Calculated properties

| Crystal | Space group | Method | Remark | Energy relative to the composition-weighted average of AgBr and CuBr in their Fm-3m forms [meV per atom] |
|---|---|---|---|---|
| Ag3CuBr4 | Pm-3m, #221 | PET-OMAD-S (machine-learned potential) | doubtful: the cell and its end members may not have kept one structure | 30.06 |